First-principles data

According to rSCAN, GaInS$_{2}$ [Pmn2$_{1}$] has a computed energy gap of 1.75 eV.
According to rVV10, InPCl6 [P312] has a computed energy gap of 2.37 eV.